- ScAl2As3 (space group P-6m2), Pb substituting for Al, 12.5% Pb: PBEsol a 3.785 Å, unit-cell edge length c 9.407 Å, mean dopant–neighbour distance over the 8 closest atoms 2.887 Å, relative variation of the volume per atom 3.863 %
- orthorhombic titanium orthosilicate (space group No. 65): PBE formation enthalpy -2.71 eV per atom
- germanium-I: GFN1-xTB (tight binding) DOS within ~0.4 eV of E_F 0.060 states/eV per atom
- rhombohedral HfSiC2 (space group No. 160): HSE06@PBE theoretical lowest direct bandgap 2.122 eV
- HfZrSi2O8 (space group I-4m2), neutral H interstitial, 36-atom cell, from the pure elements: PBE (remark: doubtful) energy of formation 3.06 eV
- Zr2NbCN2 (space group Imm2), O substituting for N (site 1 of 2), 10% O: r²SCAN a 3.231 Å, b-axis length 4.575 Å, unit-cell edge length c 9.685 Å, mean dopant–neighbour distance over the 6 closest atoms 2.366 Å, relative variation of the volume per atom 0.181 %
- Ga2SeS (space group P3m1), sheet, 3 layers: PBE+D3 (remark: doubtful) ionisation energy 5.71 eV
- trigonal GaAlNP(11-20) surface (space group No. 156), 5.2 Å film: r²SCAN ionisation energy 5.56 eV
- rhombohedral BaTa3O6 (space group No. 160), Hf substituting for Ta, 11.1% Hf: PBEsol a 12.18 Å, unit-cell edge length c 2.862 Å, mean dopant–neighbour distance over the 6 closest atoms 2.174 Å, relative variation of the volume per atom 0.638 %
- tetragonal KNaInAl (space group No. 119): r2SCAN+rVV10 (remark: doubtful: it includes the strain energy of another functional's geometry) energy relative to the composition-weighted average of Na2InAl and K2InAl in their F-43m forms 30.89 meV/atom
- trigonal GaAl5N6 (space group No. 156), neutral O in an interstitial position, 48-atom cell, from the pure elements: r2SCAN+D4 (remark: doubtful: it includes the strain energy of another functional's geometry) energy of formation 1.28 eV
- Ge2CrMoTe6, two-dimensional crystal: PBE ionisation energy 5.05 eV
- tetragonal MgZnCl4 (space group No. 115), Se substituting for Cl (next to 2 Zn), 3.12% Se: r2SCAN+D3(BJ) total magnetization of the cell 1 μB, maximum atom-resolved spin moment 0.542 μB
- orthorhombic Mg2CdS3 (space group No. 36): B3LYP (remark: doubtful: it includes the strain energy of another functional's geometry) energy relative to the composition-weighted average of CdS and MgS in their P63mc forms -0.196 meV/atom
- MgCdZn2S4 (space group P3m1), (11-20) surface, 9.9 Å film: PBE ionisation energy 6.02 eV
- SnSi3 (space group P3m1): LDA volume 22.6 Å³ per atom
- orthorhombic Cu2AlInF8 (space group No. 71): BLYP formation enthalpy -2.41 eV per atom
- tetragonal CoTc (space group No. 123): PBE volume 12.3 Å³ per atom
- B20 osmium monosilicide(001) surface, 4.7 Å film: revPBE theoretical band gap 0.00 eV; vs measured: bulk OsSi (P213): band gap 0.34 eV (direct)
- Mn2NiAg (space group P4/mmm), (110) surface, 6.1 Å film: PBE theoretical band gap 0.00 eV
- ThCr2Si2-type LaPd2As2(100) surface, 6.4 Å film: PBE (remark: doubtful: it includes the strain energy of another functional's geometry) surface energy σ 1.00 J/m²
- orthorhombic Nb2CTe(100) surface (space group No. 44), 4.8 Å film: PBE work function φ 4.07 eV
- cubic MnFePd6 (space group No. 225), neutral Pd monovacancy, 32-atom cell: PBE mean radial shift ⟨Δr⟩ of the defect's first neighbours (negative if inward) -0.045 Å, maximum host-atom displacement 0.062 Å
- wurtzite-derived zinc silicon nitride, Bi substituting for Si, 1 in 8: PBE+D3(BJ) total magnetization of the cell 1 μB, maximum atom-resolved spin moment 0.265 μB
- orthorhombic ZrTiNbN3 (space group No. 44): PBEsol DOS within ~0.2 eV of E_F 0.389 states/eV per atom
- monoclinic CaMgZn2Sn2Se8 (space group No. 5): PBEsol (remark: doubtful: the cell and its end members may not have kept one structure) energy relative to the composition-weighted average of MgZnSnSe4 and CaZnSnSe4 in their Aem2 forms 21.19 meV/atom
- B20 cobalt monosilicide, neutral Si monovacancy, 32-atom cell: PBE (remark: doubtful: the moment doesn't fit the electron count, so bands are partly filled on this k-mesh) theoretical electronic gap between occupied and empty levels 0.000 eV
- MgCdSn2O6 (space group R3), Ta substituting for Sn (site 1 of 2), 1 in 8: PBE theoretical largest energy gap near the Fermi level 1.718 eV, theoretical electronic gap between occupied and empty levels 0.000 eV
- hcp nickel(0001) surface, 8.0 Å film: r²SCAN (remark: doubtful: it includes the strain energy of another functional's geometry) surface energy σ 1.97 J/m²; vs measured: Ni (Fm-3m): mean surface energy 1.9 J/m² (at high temperature, weighted wire creep)
- CsAg2I3 (space group Cmcm): PBEsol hole conductivity effective mass (directional harmonic mean) 0.743 m_e, Hill shear modulus 5.36 GPa, E_Hill 13.90 GPa, VRH Poisson's ratio 0.296, polycrystalline longitudinal sound velocity 1.882 km/s, v_t (polycrystal) 1.012 km/s
- zinc-blende SiSn: HSE06@PBE theoretical lowest direct bandgap 1.330 eV
- Al4As3P (space group P-43m): PBE hole conductivity effective mass (directional harmonic mean) 0.254 m_e, Hill shear modulus 41.40 GPa, E_Hill 104.0 GPa, maximum phonon frequency at Γ (simulation cell) 386.0 cm-1, energy relative to the composition-weighted average of AlP and AlAs in their F-43m forms 5.819 meV/atom, VRH Poisson's ratio 0.256